With r²SCAN and r²SCAN+rVV10, we obtain for Cs2SeCl6 in Fm-3m an electronic dielectric constant of 3.41, an ionic dielectric constant ε_ion of 3.06, a real part of the refractive index of 1.85, a birefringence magnitude of 0.000, a reflectivity below the band gap of 0.088 and an αe of 28.3 Å³ per formula unit.

With r²SCAN and r²SCAN+rVV10, we obtain for Bi3AsTe3 in No. 11 (remark: has imaginary modes) an electronic dielectric constant of 47.1, a real part of the refractive index of 6.87, a birefringence magnitude of 1.827, a reflectivity below the band gap of 0.556, an αe of 52.4 Å³ per formula unit and a highest polar LO phonon frequency of 156 cm⁻¹.

Calculations on anatase-type tantalum oxynitride with r²SCAN yield an electronic dielectric constant of 6.69, an ionic dielectric constant ε_ion of 25.2, a real part of the refractive index of 2.59, a birefringence magnitude of 0.057, a reflectivity below the band gap of 0.196 and an αe of 6.13 Å³ per formula unit.

With PBEsol+U, we obtain for CrVO4-type VPO4 in Cmcm an electronic dielectric constant of 4.07, an ionic dielectric constant ε_ion of 4.95, a real part of the refractive index of 2.02, a birefringence magnitude of 0.204, a reflectivity below the band gap of 0.114 and an αe of 7.77 Å³ per formula unit.

Calculations on BiAuSeS in R3m with HSE06 yield an electronic dielectric constant of 8.84, a real part of the refractive index of 2.97, a birefringence magnitude of 0.024, a reflectivity below the band gap of 0.247 and an αe of 20.6 Å³ per formula unit.

With HSE06, we obtain for Li2SeO4 in R-3 an electronic dielectric constant of 2.38, a real part of the refractive index of 1.54, a birefringence magnitude of 0.008, a reflectivity below the band gap of 0.046 and an αe of 6.56 Å³ per formula unit.

Calculations on ZnMg4O5 in No. 12 with HSE06 yield an electronic dielectric constant of 3.22, a real part of the refractive index of 1.79, a birefringence magnitude of 0.004, a reflectivity below the band gap of 0.081 and an αe of 9.51 Å³ per formula unit.

With HSE06, we obtain for NaBS2 (sodium metathioborate) in No. 167 an electronic dielectric constant of 3.76, a real part of the refractive index of 1.94, a birefringence magnitude of 0.342, a reflectivity below the band gap of 0.102 and an αe of 9.37 Å³ per formula unit.

Calculations on Sr2Ge3O8 in C2/m with r²SCAN yield an electronic dielectric constant of 3.41, an ionic dielectric constant ε_ion of 8.01, a real part of the refractive index of 1.85, a birefringence magnitude of 0.078, a reflectivity below the band gap of 0.088 and an αe of 17.5 Å³ per formula unit.

Calculations on Zn2CdMgO4 in No. 121 with r²SCAN yield an electronic dielectric constant of 4.20, an ionic dielectric constant ε_ion of 4.35, a real part of the refractive index of 2.05, a birefringence magnitude of 0.002, a reflectivity below the band gap of 0.118 and an αe of 12.6 Å³ per formula unit.

With HSE06, we obtain for InMg2AgTe4 in No. 121 an electronic dielectric constant of 6.38, a real part of the refractive index of 2.53, a birefringence magnitude of 0.026, a reflectivity below the band gap of 0.187 and an αe of 41.0 Å³ per formula unit.

With r²SCAN, we obtain for TlNa3O2 in No. 62 an electronic dielectric constant of 4.48, an ionic dielectric constant ε_ion of 6.69, a real part of the refractive index of 2.12, a birefringence magnitude of 0.071, a reflectivity below the band gap of 0.128 and an αe of 13.1 Å³ per formula unit.

With r²SCAN and r²SCAN+rVV10, we obtain for AgLaBaSeS2 in No. 63 an electronic dielectric constant of 5.84, an ionic dielectric constant ε_ion of 9.10, a real part of the refractive index of 2.42, a birefringence magnitude of 0.169, a reflectivity below the band gap of 0.172 and an αe of 24.1 Å³ per formula unit.

With r²SCAN, we obtain for Cs3SiF7 in P4/mbm an electronic dielectric constant of 2.17, an ionic dielectric constant ε_ion of 5.14, a real part of the refractive index of 1.47, a birefringence magnitude of 0.005, a reflectivity below the band gap of 0.036 and an αe of 14.1 Å³ per formula unit.

Calculations on Cs2Tb6N2Te7 in C2/m with r²SCAN and r²SCAN+rVV10 yield an electronic dielectric constant of 6.50, an ionic dielectric constant ε_ion of 8.50, a real part of the refractive index of 2.55, a birefringence magnitude of 0.298, a reflectivity below the band gap of 0.191 and an αe of 85.8 Å³ per formula unit.

Calculations on SnAg2SrSe4 in No. 23 with r²SCAN and r²SCAN+rVV10 yield an electronic dielectric constant of 7.63, an ionic dielectric constant ε_ion of 6.89, a real part of the refractive index of 2.76, a birefringence magnitude of 0.398, a reflectivity below the band gap of 0.219 and an αe of 34.8 Å³ per formula unit.

Calculations on Cs2VF6 in Immm with r²SCAN+U and HSE06 yield an electronic dielectric constant of 2.13, an ionic dielectric constant ε_ion of 3.41, a real part of the refractive index of 1.46, a birefringence magnitude of 0.005, a reflectivity below the band gap of 0.035 and an αe of 11.9 Å³ per formula unit.

Calculations on NbMnBa2O6 in No. 139 with r²SCAN+U and HSE06 yield an electronic dielectric constant of 4.94, an ionic dielectric constant ε_ion of 29.2, a real part of the refractive index of 2.22, a birefringence magnitude of 0.150, a reflectivity below the band gap of 0.144 and an αe of 18.2 Å³ per formula unit.

With r²SCAN, we obtain for Y2GeO5 (yttrium oxyorthogermanate) in No. 14 an electronic dielectric constant of 3.59, an ionic dielectric constant ε_ion of 8.31, a real part of the refractive index of 1.90, a birefringence magnitude of 0.052, a reflectivity below the band gap of 0.096 and an αe of 11.9 Å³ per formula unit. As measured, Y2GeO5 (phase not stated) has a refractive index of 1.848.

Calculations on CoLaN3 in No. 2 with HSE06 yield an electronic dielectric constant of 7.77, a real part of the refractive index of 2.79, a birefringence magnitude of 1.229, a reflectivity below the band gap of 0.223 and an αe of 12.8 Å³ per formula unit.

With HSE06, we obtain for NbTaSnO6 in No. 8 an electronic dielectric constant of 4.48, a real part of the refractive index of 2.12, a birefringence magnitude of 0.209, a reflectivity below the band gap of 0.128 and an αe of 17.1 Å³ per formula unit.

Calculations on TlMnP3O9 in Pnma with r²SCAN+U and HSE06 (remark: has imaginary modes) yield an electronic dielectric constant of 2.57, a real part of the refractive index of 1.60, a birefringence magnitude of 0.028, a reflectivity below the band gap of 0.054, an αe of 17.5 Å³ per formula unit and a highest polar LO phonon frequency of 1349 cm⁻¹.

With r²SCAN, we obtain for Mg2TiO4 (magnesium orthotitanate) in No. 91 an electronic dielectric constant of 3.79, an ionic dielectric constant ε_ion of 11.1, a real part of the refractive index of 1.95, a birefringence magnitude of 0.027, a reflectivity below the band gap of 0.103 and an αe of 8.62 Å³ per formula unit. In the lab, Mg2TiO4 (cubic, Fd-3m) shows a refractive index of 1.959 (at 589 nm).

Calculations on beta-LiUO6As with HSE06 yield an electronic dielectric constant of 2.99, a real part of the refractive index of 1.73, a birefringence magnitude of 0.100, a reflectivity below the band gap of 0.071 and an αe of 12.4 Å³ per formula unit.

With HSE06, we obtain for GaCrTeO6 in P42nm an electronic dielectric constant of 4.24, a real part of the refractive index of 2.06, a birefringence magnitude of 0.131, a reflectivity below the band gap of 0.120 and an αe of 11.6 Å³ per formula unit.

Calculations on Be2CaN2 in No. 140 with HSE06 yield an electronic dielectric constant of 4.58, a real part of the refractive index of 2.14, a birefringence magnitude of 0.022, a reflectivity below the band gap of 0.132 and an αe of 6.80 Å³ per formula unit.

Calculations on Sr7ZrB6O18 in No. 148 with HSE06 yield an electronic dielectric constant of 2.88, a real part of the refractive index of 1.70, a birefringence magnitude of 0.024, a reflectivity below the band gap of 0.067 and an αe of 39.3 Å³ per formula unit.

Calculations on FeMnY2O6 in No. 14 with HSE06 yield an electronic dielectric constant of 5.00, a real part of the refractive index of 2.24, a birefringence magnitude of 0.069, a reflectivity below the band gap of 0.146 and an αe of 15.4 Å³ per formula unit.

With r²SCAN and r²SCAN+rVV10, we obtain for MoWSe4 in No. 187 an electronic dielectric constant of 12.3, an ionic dielectric constant ε_ion of 0.21, a real part of the refractive index of 3.51, a birefringence magnitude of 1.344, a reflectivity below the band gap of 0.310 and an αe of 23.4 Å³ per formula unit.

Calculations on Na2SrMgP2O8 in No. 15 with HSE06 yield an electronic dielectric constant of 2.57, a real part of the refractive index of 1.60, a birefringence magnitude of 0.007, a reflectivity below the band gap of 0.054 and an αe of 13.3 Å³ per formula unit.

Calculations on barium tetragermanate-type BaSi4O9 in No. 150 with HSE06 yield an electronic dielectric constant of 2.80, a real part of the refractive index of 1.67, a birefringence magnitude of 0.034, a reflectivity below the band gap of 0.064 and an αe of 14.7 Å³ per formula unit.

With r²SCAN, we obtain for Ca4Ta2O9 in P21/c an electronic dielectric constant of 4.00, an ionic dielectric constant ε_ion of 23.3, a real part of the refractive index of 2.00, a birefringence magnitude of 0.041, a reflectivity below the band gap of 0.111 and an αe of 22.8 Å³ per formula unit.